Simulation summary

Task: estimate the optPBE-vdW result for Pt4Mo (I4/mmm).
Answer: density of states within about 0.4 eV of the Fermi level 1.039 states/eV per atom